Simulation summary

SnPt2Se6, Pb incorporated on the Sn sublattice (PbSn) in a sheet, sublattice concentration 1/4 by vdW-DF-cx (remark: doubtful: it includes the strain energy of another functional's geometry) -> ΔE_sub 0.95 eV
zirconium triselenide (ZrSe3) [No. 11], W incorporated on the Zr sublattice (WZr), sublattice concentration 1/12 by SevenNet-l3i5 (machine-learned potential) (remark: doubtful: it includes the strain energy of another functional's geometry) -> ΔE_sub 4.23 eV
enargite-type Cu3SbS4, Si incorporated on the S sublattice (SiS) (site 3 of 3), sublattice concentration 1/16 by r2SCAN meta-GGA -> ΔE_sub 1.91 eV
ZrNbO4F [No. 17], S incorporated on the O sublattice (SO) (next to 1 Nb), sublattice concentration 1/16 by SevenNet-0 (machine-learned potential) -> ΔE_sub 3.02 eV
Ru2RhAl3 [No. 123], Ag incorporated on the Rh sublattice (AgRh), sublattice concentration 1/4 by HSE06 hybrid DFT -> ΔE_sub 1.79 eV
zirconium(IV) telluride (ZrTe2) [No. 186], Sb incorporated on the Te sublattice (SbTe) (site 2 of 2), sublattice concentration 1/16 by PET-OMat-S (machine-learned potential) (remark: doubtful: it includes the strain energy of another functional's geometry) -> ΔE_sub 1.41 eV
Bi2Sb2S3Te3, Cd incorporated on the Bi sublattice (CdBi) in a sheet, sublattice concentration 1/4 by PET-OMat-S (machine-learned potential) -> ΔE_sub -0.10 eV
NiCu2Al [No. 123], In incorporated on the Al sublattice (InAl), sublattice concentration 1/8 by HSE06 hybrid DFT -> ΔE_sub 1.02 eV
MgLa3Al2 [No. 164], Zr incorporated on the La sublattice (ZrLa) (next to 4 Al and 4 Mg), sublattice concentration 1/18 by OFR2 (remark: doubtful: it includes the strain energy of another functional's geometry) -> ΔE_sub 0.44 eV
Nb2W2S7Te [No. 156], Ta incorporated on the W sublattice (TaW) (site 2 of 2), sublattice concentration 1/6 by rVV10 -> ΔE_sub -1.11 eV
Nb3In [No. 123], Ga incorporated on the In sublattice (GaIn), sublattice concentration 1/8 by r²SCAN+SOC -> ΔE_sub -0.33 eV
Ti5Se4 [No. 87], Pt incorporated on the Ti sublattice (PtTi) (12-fold site), sublattice concentration 1/15 by MACE-MPA-0 (machine-learned potential) -> ΔE_sub 0.15 eV
FeCo2Ga [Fm-3m], Cd substituting for Fe, 1 in 8 by GGA-PBEsol -> ΔE_sub 1.61 eV
Zr4FeNi [No. 97], Cu incorporated on the Ni sublattice (CuNi), sublattice concentration 1/4 by SevenNet-0 (machine-learned potential) -> ΔE_sub 0.81 eV
Ti2NbSn [P4/mmm], Hf substituting for Ti, 1 in 16 by PET-OMat-S (machine-learned potential) -> ΔE_sub 0.26 eV
Na2CaPbCl6 [No. 146], Se incorporated on the Cl sublattice (SeCl) (site 2 of 2), sublattice concentration 1/18 by SevenNet-0+D3(BJ) (machine-learned potential) -> ΔE_sub 2.69 eV